Computed values

Ca<sub>5</sub>Pd<sub>4</sub>Ag (#123)
functional: DFT-r2SCAN
ε<sub>2</sub> at 0.5 eV excluding the intraband (Drude) term: 26
ε<sub>2</sub> at 0.75 eV excluding the intraband (Drude) term: 44
ε<sub>2</sub> at 1 eV excluding the intraband (Drude) term: 70
ε<sub>2</sub> at 1.25 eV excluding the intraband (Drude) term: 35
ε<sub>2</sub> at 1.5 eV excluding the intraband (Drude) term: 15
ε<sub>2</sub> at 2 eV excluding the intraband (Drude) term: 6.1

Y<sub>7</sub>In (#225)
functional: DFT-r2SCAN
ε<sub>2</sub> at 3 eV excluding the intraband (Drude) term: 8.2
ε<sub>2</sub> at 5 eV excluding the intraband (Drude) term: 5.5

ZrRuPtIn (#216)
functional: DFT-r2SCAN
ε<sub>2</sub> at 3 eV excluding the intraband (Drude) term: 18
ε<sub>2</sub> at 5 eV excluding the intraband (Drude) term: 10

Fe4CoRh3 (P4/mmm)
functional: DFT-r2SCAN
ε<sub>2</sub> at 0.5 eV excluding the intraband (Drude) term: 36
ε<sub>2</sub> at 0.75 eV excluding the intraband (Drude) term: 24
ε<sub>2</sub> at 1 eV excluding the intraband (Drude) term: 19
ε<sub>2</sub> at 1.25 eV excluding the intraband (Drude) term: 20
ε<sub>2</sub> at 1.5 eV excluding the intraband (Drude) term: 25
ε<sub>2</sub> at 2 eV excluding the intraband (Drude) term: 23

ikunolite (Bi<sub>4</sub>S<sub>3</sub>)
functional: r2SCAN+rVV10
ε<sub>2</sub> at 0.5 eV excluding the intraband (Drude) term: 19
ε<sub>2</sub> at 0.75 eV excluding the intraband (Drude) term: 18
ε<sub>2</sub> at 1 eV excluding the intraband (Drude) term: 16
ε<sub>2</sub> at 1.25 eV excluding the intraband (Drude) term: 14
ε<sub>2</sub> at 1.5 eV excluding the intraband (Drude) term: 13
ε<sub>2</sub> at 2 eV excluding the intraband (Drude) term: 11

Sr<sub>2</sub>AgTe<sub>3</sub> (#63)
functional: r2SCAN+rVV10
ε<sub>2</sub> at 0.5 eV excluding the intraband (Drude) term: 13
ε<sub>2</sub> at 0.75 eV excluding the intraband (Drude) term: 13
ε<sub>2</sub> at 1 eV excluding the intraband (Drude) term: 12
ε<sub>2</sub> at 1.25 eV excluding the intraband (Drude) term: 6.3
ε<sub>2</sub> at 1.5 eV excluding the intraband (Drude) term: 2.3
ε<sub>2</sub> at 2 eV excluding the intraband (Drude) term: 0.77

PdPt<sub>8</sub>Al<sub>2</sub> (#12)
functional: DFT-r2SCAN
ε<sub>2</sub> at 0.5 eV excluding the intraband (Drude) term: 128
ε<sub>2</sub> at 0.75 eV excluding the intraband (Drude) term: 93
ε<sub>2</sub> at 1 eV excluding the intraband (Drude) term: 67
ε<sub>2</sub> at 1.25 eV excluding the intraband (Drude) term: 51
ε<sub>2</sub> at 1.5 eV excluding the intraband (Drude) term: 34
ε<sub>2</sub> at 2 eV excluding the intraband (Drude) term: 22

BaBiP (#63)
functional: r2SCAN+rVV10
ε<sub>2</sub> at 3 eV excluding the intraband (Drude) term: 5.4
ε<sub>2</sub> at 5 eV excluding the intraband (Drude) term: 6.4

Y<sub>4</sub>Pt<sub>5</sub>Zn (#12)
functional: DFT-r2SCAN
ε<sub>2</sub> at 0.5 eV excluding the intraband (Drude) term: 84
ε<sub>2</sub> at 0.75 eV excluding the intraband (Drude) term: 56
ε<sub>2</sub> at 1 eV excluding the intraband (Drude) term: 36
ε<sub>2</sub> at 1.25 eV excluding the intraband (Drude) term: 26
ε<sub>2</sub> at 1.5 eV excluding the intraband (Drude) term: 21
ε<sub>2</sub> at 2 eV excluding the intraband (Drude) term: 13

La<sub>6</sub>Ir<sub>4</sub>Pd (#121)
functional: DFT-r2SCAN
ε<sub>2</sub> at 0.5 eV excluding the intraband (Drude) term: 56
ε<sub>2</sub> at 0.75 eV excluding the intraband (Drude) term: 39
ε<sub>2</sub> at 1 eV excluding the intraband (Drude) term: 24
ε<sub>2</sub> at 1.25 eV excluding the intraband (Drude) term: 21
ε<sub>2</sub> at 1.5 eV excluding the intraband (Drude) term: 19
ε<sub>2</sub> at 2 eV excluding the intraband (Drude) term: 22

NiPd<sub>3</sub>Se<sub>4</sub> (#84)
functional: DFT-r2SCAN
ε<sub>2</sub> at 0.5 eV excluding the intraband (Drude) term: 5.0
ε<sub>2</sub> at 0.75 eV excluding the intraband (Drude) term: 12
ε<sub>2</sub> at 1 eV excluding the intraband (Drude) term: 16
ε<sub>2</sub> at 1.25 eV excluding the intraband (Drude) term: 20
ε<sub>2</sub> at 1.5 eV excluding the intraband (Drude) term: 22
ε<sub>2</sub> at 2 eV excluding the intraband (Drude) term: 18

BaIrAuBi<sub>2</sub> (#11)
functional: r2SCAN+rVV10
ε<sub>2</sub> at 3 eV excluding the intraband (Drude) term: 9.5
ε<sub>2</sub> at 5 eV excluding the intraband (Drude) term: 8.7